First-principles data

LaSmNI2Br [C2/m] | r2SCAN+rVV10 | formation energy from the elements -1.92 eV atom⁻¹